Relaxed structures from a DFT study of these cases:
- an O vacancy with added H near the interface of amorphous Al2O3 on amorphous SiO2
- an O vacancy near the interface of amorphous Al2O3 on amorphous SiO2

They can include metastable forms and reference structures, such as a clean host or a free molecule. Learned potentials proposed many of the starting structures, and made any amorphous part.

A periodic cell (Al52HO147Si35, charge -1), relaxed in r2SCAN:
235
Lattice="11 0 0 0 11 0 0 0 24.3453" pbc="T T T"
Al 2.335 8.715 0.025
Al 5.352 0.993 0.149
Al 2.5 2.909 0.135
Si 7.101 7.403 0.202
O 2.974 6.141 0.288
O 4.158 8.669 0.257
O 1.017 1.986 0.357
Si 8.878 5.157 0.44
O 4.079 2.162 0.509
Al 5.98 4.793 0.599
O 2.512 10.402 0.645
Al 0.971 0.264 0.8
Al 10.489 2.823 0.875
O 9.396 1.558 1.185
O 7.632 4.359 1.174
O 6.045 6.545 1.151
Al 9.815 7.779 1.215
O 8.045 8.34 1.183
O 1.84 8.056 1.601
O 9.508 6.063 1.669
Al 4.101 9.803 1.748
O 5.182 0.213 1.764
O 2.595 3.644 1.775
Al 2.345 6.371 1.902
O 5.398 4.109 2.09
Al 4.14 2.934 2.189
O 10.861 3.575 2.428
O 0.635 10.896 2.518
Al 8.481 1.31 2.595
O 5.596 8.62 2.648
O 10.482 8.576 2.569
Al 7.318 9.144 2.746
O 7.481 10.872 2.825
O 1.14 5.578 2.901
Al 5.354 6.844 2.855
Al 1.267 9.211 2.864
Al 7.093 4.161 3.034
Al 10.265 5.179 3.047
O 7.057 2.311 3.137
Al 1.484 3.735 3.185
O 3.625 6.528 3.185
O 3.061 9.869 3.17
Al 5.903 0.899 3.332
O 4.375 2 3.658
O 8.706 4.427 3.757
Al 0.302 0.896 3.943
O 1.595 2.064 3.931
O 6.304 5.71 3.868
O 9.593 1.418 3.968
O 8.214 8.313 3.962
Al 10.148 8.044 4.285
O 2.74 4.131 4.409
O 10.152 6.303 4.389
O 0.978 8.523 4.464
Al 3.771 10.349 4.694
O 5.476 10.819 4.714
Al 2.993 5.813 4.797
Al 3.099 2.393 5.002
Al 9.359 2.438 5.411
O 0.235 10.921 5.443
O 10.784 3.449 5.472
Al 9.129 5.24 5.458
O 2.936 0.589 5.624
O 3.484 8.847 5.57
Al 6.181 5.994 5.723
Al 7.874 8.243 5.732
O 4.373 5.771 5.824
O 9.753 8.61 5.948
O 7.934 6.419 6.003
O 6.057 7.822 5.986
Al 1.808 8.349 5.971
O 7.828 10.061 6.123
O 8.352 3.682 6.157
O 1.947 6.608 6.152
Al 6.374 0.031 6.324
Al 9.596 10.419 6.363
O 6.473 1.7 6.547
Al 1.541 0.169 6.619
O 9.443 1.241 6.687
O 3.474 3.019 6.67
Al 4.695 8.544 6.785
O 10.265 5.529 6.882
O 6.071 4.627 6.972
Al 7.031 3.176 7.19
Al 10.884 3.909 7.152
Al 4.336 4.568 7.29
O 1.643 9.518 7.353
O 5.471 10.012 7.423
O 1.145 1.525 7.642
O 1.471 4.255 7.742
Al 1.866 5.955 7.876
O 9.933 10.44 8.142
Al 2.476 2.837 8.228
Al 9.949 6.613 8.176
Al 10.391 1.253 8.293
O 3.552 5.845 8.335
O 3.923 8.463 8.354
O 10.05 3.037 8.509
O 8.791 7.92 8.595
O 0.611 6.95 8.69
O 7.185 3.23 8.973
O 4.142 3.596 8.991
O 8.8 5.457 9.013
Al 2.53 9.327 8.973
Al 5.602 9.219 9.12
Al 8.822 9.588 9.204
O 7.149 10.136 9.434
O 2.567 0.043 9.51
Al 7.74 6.76 9.452
O 6.199 7.556 9.495
Al 8.792 3.727 9.579
O 5.333 1.339 9.914
O 1.908 2.683 9.917
Al 5.661 3.26 10.004
O 10.929 0.828 10.084
Al 3.744 5.286 10.106
O 8.463 1.266 10.324
O 1.862 5.376 10.256
O 5.567 5.111 10.416
O 2.045 8.404 10.431
Al 4.058 0.286 10.479
O 4.747 9.743 10.528
Al 6.838 0.552 10.569
Al 0.961 6.929 10.571
Al 1.552 1.165 10.69
O 9.414 9.839 10.818
Si 9.641 0.401 11.033
O 10.292 7.2 11.032
Al 5.822 6.755 11.134
O 9.278 3.885 11.225
O 7.731 6.646 11.23
O 4.028 6.854 11.168
Al 1.621 3.845 11.273
O 6.263 2.839 11.602
O 2.952 0.726 11.831
O 3.391 3.995 11.752
Si 3.076 8.096 11.881
O 0.914 2.216 12.117
Si 9.111 7.016 12.092
O 1.747 7.061 12.392
O 9.883 0.75 12.583
O 0.811 4.708 12.57
O 5.986 7.903 12.709
Si 9.156 4.284 12.776
H 5.061 8.307 12.84
Si 6.452 0.378 13.053
Si 6.503 3.188 13.136
O 9.509 5.828 13.087
O 8.607 8.214 13.065
Si 10.778 1.926 13.263
O 7.646 4.275 13.343
O 4.843 0.326 13.444
Si 3.359 0.889 13.433
Si 3.672 3.91 13.362
Si 1.506 5.821 13.462
O 9.938 3.212 13.687
O 6.901 1.769 13.836
O 5.218 3.966 13.768
Si 7.192 8.528 13.755
O 3.158 2.44 13.868
O 7.016 10.102 13.935
O 2.893 5.167 14.057
O 2.452 0 14.435
O 0.276 1.352 14.673
O 0.643 6.411 14.678
O 7.002 7.796 15.176
Si 1.302 0.444 15.49
Si 10.997 6.481 16.135
O 0.581 10.161 16.126
O 9.82 5.395 16.405
O 10.351 7.943 16.421
O 1.905 1.3 16.703
Si 6.877 7.865 16.79
O 1.182 6.225 17.191
O 5.412 7.325 17.219
Si 10.782 9.283 17.213
O 7.15 9.431 17.227
O 8.172 1.226 17.526
O 7.817 6.735 17.459
O 1.748 3.697 17.662
Si 8.855 5.528 17.71
O 8.185 4.04 17.939
O 3.183 8.275 17.905
O 9.533 10.064 17.851
Si 1.923 2.152 18.05
Si 8.031 10.618 17.964
Si 1.887 5.207 18.206
O 3.449 5.655 18.229
Si 4.23 7.088 18.269
Si 8.034 2.53 18.544
O 0.686 8.906 18.492
O 3.357 1.919 18.772
O 9.751 6.094 18.949
Si 2.198 8.929 19.002
O 0.808 1.627 19.136
O 6.568 2.267 19.22
O 2.655 10.437 19.258
O 7.371 10.747 19.454
O 1.119 5.253 19.645
O 9.111 2.42 19.776
O 4.728 7.223 19.822
Si 3.387 0.728 19.872
Si 6.408 0.898 20.101
O 4.899 0.355 20.167
Si 10.68 5.747 20.239
O 2.338 8.033 20.341
Si 0.86 1.383 20.76
O 9.734 4.692 21.012
O 2.45 1.209 21.131
Si 3.691 7.493 21.057
Si 9.624 3.117 21.164
O 0.029 0.123 21.317
O 10.989 6.824 21.375
O 0.144 2.634 21.481
O 6.746 1.207 21.614
O 4.315 8.694 21.945
O 3.437 6.207 21.975
O 9.97 8.992 22.14
O 8.617 2.794 22.38
Si 0.029 7.852 22.612
Si 10.195 10.517 22.588
O 8.773 0.228 22.841
Si 7.764 1.485 22.821
O 1.545 8.338 22.912
O 2.556 4.003 23.181
Si 3.489 5.305 23.325
Si 5.05 9.144 23.282
O 6.441 8.314 23.429
O 5.177 10.709 23.371
O 5.038 4.842 23.546
O 8.001 6.219 23.872
O 10.483 7.355 24.05
O 10.981 10.486 23.988
O 6.867 1.749 24.133
O 9.979 4.179 24.231

A periodic cell (Al52HO147Si35, charge -1), relaxed in r2SCAN:
235
Lattice="11 0 0 0 11 0 0 0 24.3453" pbc="T T T"
Al 2.375 8.479 0.035
Al 5.382 1.02 0.115
Al 2.487 2.9 0.129
O 2.884 6.344 0.208
O 1.012 1.961 0.333
Si 7.12 7.431 0.261
O 4.177 8.751 0.324
Si 8.873 5.162 0.42
O 4.074 2.155 0.477
Al 5.969 4.826 0.601
O 2.366 10.344 0.564
Al 0.836 0.231 0.756
Al 10.491 2.816 0.842
O 7.624 4.358 1.141
O 9.434 1.522 1.176
O 6.051 6.555 1.176
Al 9.857 7.759 1.237
O 8.101 8.321 1.247
Al 3.825 10.066 1.585
O 5.157 0.219 1.727
O 9.524 6.043 1.65
O 1.883 8.051 1.684
O 2.616 3.65 1.762
Al 2.376 6.364 1.931
O 5.41 4.088 2.073
Al 4.155 2.918 2.175
O 10.892 3.549 2.393
O 0.595 10.881 2.509
Al 8.503 1.28 2.581
O 10.54 8.516 2.604
Al 7.425 9.104 2.842
O 7.494 10.847 2.805
O 1.163 5.55 2.884
Al 5.422 6.809 2.924
O 5.81 8.49 2.914
Al 1.255 9.213 2.893
Al 7.114 4.119 3.013
Al 10.292 5.149 3.002
O 7.07 2.278 3.102
O 3.043 9.959 3.142
Al 1.5 3.709 3.179
O 3.675 6.469 3.179
Al 5.926 0.861 3.3
O 4.381 1.97 3.637
O 8.74 4.387 3.699
O 1.603 2.037 3.926
O 6.348 5.615 3.895
Al 0.303 0.872 3.955
O 9.595 1.386 3.97
O 8.422 8.401 4.08
O 10.177 6.261 4.342
O 2.754 4.108 4.407
Al 10.226 7.991 4.358
O 0.99 8.571 4.533
Al 3.813 10.367 4.664
O 5.521 10.832 4.722
Al 3.037 5.788 4.794
Al 3.113 2.374 5.002
Al 9.368 2.399 5.415
O 10.783 3.42 5.445
Al 9.163 5.168 5.394
O 3.556 8.842 5.494
O 0.221 10.894 5.482
O 2.948 0.58 5.617
Al 6.23 5.929 5.734
O 4.412 5.761 5.826
Al 7.909 8.19 5.784
O 7.994 6.368 5.996
O 6.128 7.763 5.979
Al 1.907 8.382 6.008
O 8.332 3.648 6.093
O 1.999 6.625 6.104
O 7.916 10.009 6.145
O 9.832 8.357 6.203
Al 6.438 10.99 6.323
Al 9.641 10.417 6.456
Al 1.566 0.183 6.649
O 6.522 1.647 6.606
O 9.445 1.236 6.713
O 3.49 3.007 6.67
Al 4.746 8.491 6.719
O 10.31 5.527 6.769
O 6.085 4.582 6.971
Al 10.913 3.938 7.115
Al 7.065 3.148 7.197
Al 4.352 4.552 7.295
O 1.745 9.561 7.375
O 5.542 9.937 7.399
O 1.133 1.576 7.616
O 1.496 4.287 7.701
Al 9.892 6.934 7.702
Al 1.876 5.987 7.818
Al 2.47 2.862 8.221
O 3.91 8.336 8.213
O 9.935 10.487 8.214
Al 10.399 1.311 8.321
O 3.548 5.814 8.332
O 10.056 3.097 8.464
O 0.554 7.035 8.493
O 8.749 8.066 8.574
O 8.819 5.594 8.813
O 7.244 3.278 8.975
O 4.165 3.599 8.995
Al 2.764 9.401 9.029
Al 5.638 9.194 9.094
Al 8.77 9.684 9.278
Al 7.822 6.843 9.446
O 2.503 0.182 9.455
Al 8.844 3.935 9.475
O 6.233 7.573 9.552
O 7.081 10.191 9.552
O 5.329 1.347 9.832
O 1.869 2.798 9.906
Al 5.702 3.304 9.978
O 10.914 0.913 10.109
Al 3.768 5.306 10.107
O 1.827 5.508 10.235
O 4.381 9.713 10.197
Al 0.824 6.994 10.276
Al 4.018 0.38 10.389
O 8.462 1.272 10.436
O 2.022 8.386 10.404
O 5.576 5.107 10.479
Al 6.809 0.691 10.658
Al 1.539 1.27 10.682
O 9.449 9.868 10.859
Si 9.667 0.426 11.092
O 9.362 4.016 11.123
O 4.064 6.896 11.125
O 10.369 7.291 11.111
O 7.849 6.631 11.188
Al 5.911 6.764 11.238
Al 1.58 3.961 11.269
O 6.298 2.709 11.534
O 3.357 4.079 11.735
Si 3.019 7.986 11.724
O 2.962 0.767 11.794
O 0.939 2.315 12.125
Si 9.149 7.074 12.127
H 3.553 9.112 12.46
O 9.993 0.75 12.632
O 0.853 4.856 12.578
Si 9.161 4.34 12.689
O 1.968 7.216 12.686
O 6.043 7.727 12.721
Si 6.362 0.293 13.094
Si 6.518 3.12 13.072
O 9.502 5.855 13.105
O 8.627 8.249 13.096
O 7.635 4.24 13.193
Si 10.812 1.998 13.276
Si 3.672 3.917 13.342
Si 3.309 0.903 13.417
O 4.763 0.288 13.529
Si 1.58 5.879 13.546
O 9.924 3.267 13.609
O 5.233 3.912 13.674
Si 7.116 8.419 13.706
O 6.872 1.712 13.811
O 3.139 2.454 13.839
O 6.939 10.018 13.917
O 2.927 5.133 14.123
O 2.322 0.013 14.343
O 0.293 1.528 14.734
O 0.665 6.403 14.748
O 7.036 7.774 15.202
Si 1.261 0.496 15.478
O 0.471 10.254 16.112
Si 10.993 6.493 16.185
O 9.804 5.419 16.435
O 10.366 7.965 16.447
O 1.997 1.269 16.678
Si 6.868 7.856 16.794
O 5.409 7.277 17.221
Si 10.75 9.328 17.217
O 1.157 6.218 17.262
O 7.099 9.427 17.271
O 8.148 1.218 17.525
O 7.817 6.76 17.523
O 1.701 3.666 17.655
Si 8.843 5.54 17.739
O 8.174 4.046 17.938
O 3.145 8.187 17.863
O 9.489 10.05 17.897
Si 1.923 2.122 18.027
Si 7.99 10.615 17.987
Si 1.872 5.165 18.23
O 3.442 5.595 18.252
Si 4.219 7.035 18.256
Si 8.014 2.534 18.528
O 0.699 8.985 18.474
O 3.335 1.955 18.812
Si 2.22 8.934 18.945
O 9.75 6.066 18.991
O 0.792 1.523 19.062
O 2.771 10.423 19.106
O 6.535 2.292 19.182
O 7.35 10.786 19.488
O 1.117 5.189 19.677
Si 3.383 0.705 19.844
O 9.084 2.414 19.769
O 4.705 7.225 19.812
Si 6.384 0.951 20.102
O 4.889 0.384 20.208
Si 10.682 5.699 20.27
O 2.348 8.113 20.337
Si 0.816 1.307 20.692
Si 3.679 7.513 21.045
O 2.384 1.059 21.095
Si 9.661 3.075 21.146
O 9.721 4.659 21.053
O 10.879 0.131 21.264
O 0.208 2.633 21.374
O 0.029 6.761 21.409
O 6.702 1.365 21.6
O 3.378 6.203 21.926
O 4.342 8.635 22.007
O 9.958 8.924 22.086
O 8.764 2.658 22.418
Si 10.081 10.463 22.526
Si 0.043 7.834 22.606
O 8.602 0.07 22.756
Si 7.762 1.445 22.799
O 1.546 8.353 22.898
O 2.485 4.074 23.246
Si 3.424 5.372 23.312
Si 5.062 9.171 23.321
O 5.149 10.744 23.339
O 6.467 8.381 23.515
O 4.957 4.911 23.596
O 8 6.251 23.882
O 10.832 10.499 23.939
O 6.908 1.744 24.134
O 10.523 7.365 24.065
O 9.971 4.178 24.214

A periodic cell (Al52HO147Si35, charge -1), relaxed in r2SCAN:
235
Lattice="11 0 0 0 11 0 0 0 24.3453" pbc="T T T"
Al 2.379 8.497 0.034
Al 5.369 1.035 0.124
Al 2.486 2.934 0.141
O 2.89 6.347 0.223
Si 7.112 7.435 0.247
O 4.188 8.735 0.309
O 1.02 1.988 0.352
Si 8.881 5.176 0.439
O 4.066 2.178 0.488
Al 5.983 4.834 0.61
O 2.411 10.348 0.565
Al 0.89 0.247 0.742
Al 10.489 2.834 0.861
O 9.403 1.56 1.167
O 7.635 4.372 1.167
O 6.051 6.566 1.178
Al 9.833 7.786 1.236
O 8.077 8.347 1.223
Al 3.874 10.027 1.608
O 5.155 0.24 1.736
O 9.521 6.069 1.669
O 1.866 8.062 1.674
O 2.619 3.696 1.769
Al 2.366 6.379 1.943
O 5.414 4.108 2.083
Al 4.153 2.946 2.18
O 10.882 3.577 2.411
O 0.609 10.906 2.484
Al 8.488 1.3 2.577
O 10.512 8.566 2.593
O 5.727 8.544 2.841
Al 7.369 9.124 2.815
O 7.481 10.867 2.811
O 1.149 5.577 2.903
Al 5.402 6.837 2.92
Al 1.253 9.232 2.884
Al 7.111 4.146 3.033
Al 10.282 5.18 3.037
O 7.067 2.302 3.123
O 3.038 9.962 3.141
Al 1.497 3.741 3.187
O 3.66 6.49 3.199
Al 5.916 0.886 3.314
O 4.386 2.006 3.643
O 8.733 4.415 3.737
Al 0.308 0.906 3.92
O 9.597 1.416 3.949
O 1.614 2.064 3.909
O 6.331 5.651 3.902
O 8.325 8.34 4.019
Al 10.193 8.035 4.329
O 2.741 4.134 4.428
O 10.178 6.291 4.388
O 1.003 8.551 4.498
Al 3.798 10.365 4.664
O 5.498 10.844 4.724
Al 3.026 5.812 4.823
Al 3.119 2.395 4.998
Al 9.367 2.422 5.398
Al 9.159 5.205 5.441
O 0.238 10.936 5.43
O 10.788 3.437 5.454
O 3.532 8.844 5.501
O 2.958 0.603 5.605
Al 6.225 5.957 5.745
Al 7.917 8.216 5.766
O 4.405 5.767 5.853
O 7.98 6.39 6.021
O 6.11 7.784 5.992
Al 1.867 8.389 5.998
O 9.804 8.573 6.029
O 8.336 3.653 6.122
O 1.989 6.637 6.162
O 7.848 10.034 6.153
Al 6.383 -0.001 6.342
Al 9.615 10.406 6.383
Al 1.555 0.21 6.597
O 6.477 1.658 6.626
O 9.443 1.233 6.679
O 3.503 3.01 6.678
Al 4.712 8.483 6.73
O 10.292 5.5 6.851
O 6.097 4.603 6.999
Al 10.932 3.894 7.135
Al 7.054 3.148 7.205
Al 4.364 4.545 7.311
O 1.73 9.599 7.344
O 5.483 9.944 7.429
O 1.12 1.583 7.596
O 1.512 4.271 7.721
Al 1.904 5.971 7.873
Al 9.94 6.64 8.086
Al 2.488 2.839 8.227
O 3.861 8.324 8.23
O 9.907 10.461 8.167
Al 10.39 1.268 8.28
O 3.582 5.796 8.371
O 10.055 3.05 8.492
O 8.786 7.944 8.596
O 0.59 6.886 8.685
O 8.8 5.487 8.949
O 7.22 3.229 8.994
O 4.176 3.559 9.019
Al 2.742 9.465 8.976
Al 5.595 9.159 9.105
Al 8.794 9.603 9.229
O 2.555 0.247 9.415
Al 8.821 3.792 9.546
Al 7.752 6.775 9.453
O 6.188 7.532 9.552
O 7.099 10.09 9.556
O 5.37 1.304 9.884
O 1.861 2.783 9.905
Al 5.696 3.258 10.014
O 10.944 0.851 10.079
Al 3.785 5.285 10.142
O 1.658 8.675 10.245
O 4.357 9.693 10.218
O 1.919 5.441 10.29
Al 4.03 0.36 10.418
O 8.474 1.21 10.38
H 0.863 9.207 10.428
O 5.583 5.094 10.495
Al 0.979 6.942 10.546
Al 6.841 0.583 10.64
Al 1.552 1.257 10.669
O 9.526 9.811 10.798
Si 9.687 0.38 11.048
O 10.379 7.223 11.136
O 9.283 3.907 11.198
O 7.83 6.619 11.199
O 4.055 6.885 11.237
Al 1.612 3.902 11.281
Al 5.905 6.74 11.258
O 6.262 2.74 11.6
O 2.939 0.731 11.802
O 3.379 3.995 11.773
O 0.923 2.265 12.119
Si 9.143 7.028 12.135
Si 3.376 7.937 12.345
O 1.859 7.094 12.449
O 9.964 0.711 12.594
O 0.789 4.771 12.556
O 6.057 7.701 12.745
Si 9.125 4.28 12.755
Si 6.393 0.282 13.091
Si 6.49 3.108 13.14
O 9.476 5.807 13.12
O 8.639 8.223 13.093
Si 10.794 1.942 13.266
O 7.614 4.216 13.308
Si 3.312 0.866 13.422
Si 3.654 3.876 13.381
O 4.783 0.289 13.472
Si 1.503 5.831 13.487
O 9.914 3.205 13.654
Si 7.138 8.406 13.719
O 6.877 1.687 13.841
O 5.202 3.885 13.772
O 3.113 2.413 13.87
O 6.951 10.002 13.922
O 2.875 5.135 14.081
O 2.367 10.97 14.382
O 0.282 1.427 14.702
O 0.641 6.438 14.688
O 7.057 7.761 15.21
Si 1.282 0.463 15.488
Si 10.988 6.5 16.149
O 0.523 10.217 16.146
O 9.805 5.421 16.408
O 10.357 7.964 16.434
O 1.974 1.294 16.672
Si 6.879 7.861 16.8
O 1.177 6.221 17.196
O 5.411 7.305 17.218
Si 10.757 9.307 17.232
O 7.118 9.432 17.262
O 8.162 1.222 17.523
O 7.815 6.753 17.524
O 1.717 3.69 17.643
Si 8.852 5.541 17.724
O 8.189 4.046 17.928
O 3.154 8.223 17.877
O 9.504 10.054 17.896
Si 1.923 2.146 18.022
Si 8.004 10.62 17.986
Si 1.882 5.194 18.203
O 3.45 5.625 18.231
Si 4.225 7.064 18.258
Si 8.023 2.537 18.526
O 0.685 8.935 18.495
O 3.341 1.958 18.791
O 9.769 6.083 18.96
Si 2.209 8.939 18.965
O 0.791 1.576 19.07
O 2.715 10.444 19.133
O 6.542 2.292 19.176
O 7.354 10.786 19.481
O 1.13 5.24 19.651
Si 3.376 0.722 19.84
O 9.088 2.423 19.77
O 4.714 7.236 19.813
Si 6.383 0.949 20.093
O 4.885 0.38 20.177
Si 10.691 5.731 20.251
O 2.352 8.11 20.346
Si 0.82 1.34 20.697
O 9.735 4.682 21.023
O 2.395 1.114 21.094
Si 9.647 3.103 21.146
Si 3.69 7.526 21.05
O 10.907 0.134 21.242
O 0.183 2.639 21.405
O 0.014 6.795 21.395
O 6.694 1.348 21.596
O 3.402 6.223 21.942
O 4.338 8.672 21.989
O 9.953 8.958 22.096
O 8.706 2.73 22.4
Si 10.104 10.499 22.52
Si 0.029 7.854 22.609
O 8.64 0.139 22.754
Si 7.751 1.483 22.794
O 1.537 8.357 22.905
O 2.491 4.092 23.243
Si 3.436 5.385 23.326
Si 5.066 9.178 23.313
O 5.162 10.749 23.354
O 6.462 8.366 23.481
O 4.967 4.916 23.606
O 7.996 6.247 23.888
O 10.874 10.541 23.92
O 6.886 1.774 24.124
O 10.496 7.383 24.062
O 9.979 4.197 24.225

A periodic cell (Al52HO147Si35, charge -1), relaxed in r2SCAN:
235
Lattice="11 0 0 0 11 0 0 0 24.3453" pbc="T T T"
Al 2.344 8.723 0.019
Al 5.358 0.999 0.141
Al 2.507 2.914 0.129
Si 7.115 7.409 0.195
O 2.983 6.148 0.28
O 4.167 8.677 0.252
O 1.025 1.99 0.354
Si 8.892 5.167 0.431
O 4.084 2.165 0.5
Al 5.993 4.797 0.589
O 2.518 10.411 0.636
Al 0.974 0.269 0.8
Al 10.5 2.832 0.869
O 6.06 6.549 1.143
O 9.407 1.567 1.177
O 7.645 4.364 1.162
Al 9.829 7.785 1.213
O 8.06 8.347 1.175
O 1.859 8.067 1.6
O 9.515 6.071 1.665
Al 4.101 9.819 1.733
O 5.188 0.223 1.759
O 2.605 3.647 1.772
Al 2.358 6.379 1.893
O 5.412 4.104 2.076
Al 4.151 2.935 2.18
O 10.874 3.584 2.421
O 0.644 10.903 2.52
Al 8.493 1.311 2.585
O 5.612 8.625 2.643
O 10.503 8.577 2.567
Al 7.332 9.148 2.736
Al 5.369 6.852 2.846
O 7.49 10.876 2.816
O 1.156 5.587 2.9
Al 1.279 9.218 2.865
Al 7.104 4.162 3.019
Al 10.277 5.187 3.037
O 7.071 2.313 3.136
Al 1.494 3.742 3.182
O 3.64 6.533 3.174
O 3.066 9.896 3.156
Al 5.915 0.904 3.322
O 4.381 2.007 3.655
O 8.716 4.431 3.742
O 1.598 2.074 3.936
O 6.31 5.704 3.856
O 8.239 8.321 3.949
Al 0.313 0.895 3.953
O 9.604 1.415 3.96
Al 10.17 8.049 4.286
O 2.747 4.142 4.412
O 10.162 6.308 4.379
O 0.989 8.543 4.473
Al 3.773 10.378 4.678
O 5.482 10.834 4.709
Al 2.998 5.83 4.78
Al 3.101 2.401 5
Al 9.354 2.443 5.393
Al 9.136 5.236 5.439
O 10.769 3.467 5.457
O 3.498 8.859 5.52
O 0.245 10.924 5.459
O 2.941 0.605 5.628
Al 6.191 5.989 5.703
Al 7.887 8.242 5.712
O 4.375 5.79 5.821
O 6.076 7.822 5.926
O 7.942 6.416 5.991
Al 1.834 8.383 5.983
O 9.759 8.608 5.953
O 8.335 3.68 6.135
O 1.955 6.631 6.133
O 7.828 10.06 6.111
Al 6.374 0.029 6.321
Al 9.594 10.422 6.361
Al 1.555 0.174 6.641
O 6.46 1.694 6.581
O 9.433 1.248 6.67
O 3.467 3.028 6.677
Al 4.711 8.527 6.715
O 10.262 5.537 6.862
O 6.064 4.628 6.963
Al 10.873 3.916 7.14
Al 7.029 3.18 7.188
Al 4.33 4.571 7.269
O 1.718 9.543 7.377
O 5.473 9.986 7.404
O 1.118 1.555 7.621
O 1.458 4.271 7.73
Al 1.853 5.974 7.832
Al 9.92 6.634 8.14
O 9.886 10.453 8.144
Al 2.438 2.839 8.214
Al 10.367 1.262 8.282
O 3.526 5.81 8.341
O 3.94 8.348 8.255
O 10.029 3.047 8.491
O 8.746 7.936 8.582
O 0.588 6.924 8.673
O 7.18 3.259 8.976
O 4.15 3.589 9.008
O 8.775 5.472 8.967
Al 2.719 9.373 9.025
Al 5.58 9.175 9.086
Al 8.772 9.601 9.209
O 2.519 0.14 9.473
Al 7.724 6.766 9.463
O 7.081 10.12 9.491
Al 8.794 3.763 9.564
O 6.169 7.549 9.591
O 5.33 1.332 9.89
O 1.867 2.729 9.906
Al 5.674 3.266 10.01
O 10.903 0.847 10.071
Al 3.727 5.182 10.065
O 8.446 1.257 10.326
O 1.878 5.391 10.299
O 4.43 9.698 10.285
Al 4.016 0.348 10.441
O 2.026 8.401 10.388
O 5.513 5.132 10.497
Al 0.948 6.932 10.525
Al 6.823 0.587 10.599
Al 1.522 1.199 10.67
O 9.403 9.837 10.807
Si 9.63 0.396 11.027
O 10.305 7.203 11.026
O 9.304 3.898 11.204
O 7.798 6.582 11.21
Al 1.593 3.85 11.291
Al 5.908 6.772 11.276
O 3.986 6.856 11.409
O 6.304 2.788 11.573
O 3.387 3.959 11.735
O 2.949 0.783 11.816
Si 2.836 8.38 11.956
O 0.891 2.225 12.112
Si 9.133 7.026 12.103
H 3.876 6.373 12.25
O 1.683 7.126 12.416
O 9.882 0.739 12.576
O 0.839 4.709 12.614
Si 9.152 4.292 12.758
O 6.046 7.713 12.757
Si 6.408 0.308 13.068
Si 6.525 3.131 13.118
O 9.532 5.821 13.089
O 8.636 8.218 13.069
Si 10.757 1.924 13.262
Si 3.67 3.894 13.347
O 7.636 4.255 13.307
Si 3.32 0.915 13.433
O 4.806 0.374 13.48
Si 1.504 5.859 13.471
O 9.92 3.213 13.671
O 5.218 3.886 13.738
Si 7.139 8.419 13.706
O 6.93 1.71 13.804
O 3.088 2.468 13.882
O 2.978 5.261 13.949
O 6.956 10.018 13.894
O 2.404 0.019 14.416
O 0.242 1.367 14.683
O 0.684 6.392 14.729
O 7.078 7.776 15.199
Si 1.271 0.456 15.492
O 0.559 10.171 16.129
Si 0.001 6.479 16.172
O 9.821 5.395 16.422
O 10.359 7.942 16.437
O 1.894 1.307 16.699
Si 6.897 7.859 16.789
O 1.179 6.228 17.237
O 5.426 7.313 17.211
Si 10.777 9.287 17.224
O 7.145 9.427 17.253
O 8.176 1.221 17.541
O 7.825 6.739 17.509
O 1.753 3.697 17.671
Si 8.858 5.527 17.731
O 3.192 8.266 17.898
O 9.532 10.059 17.877
O 8.191 4.036 17.951
Si 8.028 10.612 17.981
Si 1.923 2.149 18.052
Si 1.899 5.202 18.232
O 3.461 5.649 18.237
Si 4.247 7.084 18.262
O 0.698 8.916 18.493
Si 8.039 2.527 18.556
O 3.359 1.913 18.77
O 9.773 6.075 18.965
Si 2.212 8.925 18.994
O 0.81 1.619 19.137
O 6.572 2.27 19.23
O 2.675 10.431 19.25
O 7.378 10.752 19.476
O 1.14 5.231 19.676
O 9.115 2.421 19.79
O 4.743 7.226 19.817
Si 3.394 0.724 19.871
Si 6.413 0.904 20.114
O 4.904 0.362 20.181
Si 10.697 5.734 20.256
O 2.349 8.03 20.334
Si 0.863 1.374 20.762
O 9.747 4.69 21.038
Si 3.704 7.495 21.048
O 2.452 1.197 21.13
Si 9.636 3.113 21.176
O 0.027 0.119 21.322
O 0.006 6.822 21.382
O 0.156 2.629 21.485
O 6.748 1.224 21.627
O 4.325 8.696 21.939
O 3.448 6.21 21.968
O 9.972 8.985 22.148
O 8.638 2.786 22.399
Si 0.042 7.853 22.614
Si 10.194 10.512 22.593
O 8.767 0.215 22.847
Si 7.773 1.484 22.831
O 1.556 8.351 22.906
O 2.562 4.009 23.177
Si 3.498 5.31 23.318
Si 5.059 9.149 23.275
O 6.45 8.321 23.425
O 5.185 10.714 23.366
O 5.046 4.845 23.54
O 8.016 6.228 23.863
O 10.979 10.486 23.995
O 6.878 1.751 24.145
O 10.508 7.353 24.055
O 9.997 4.19 24.227
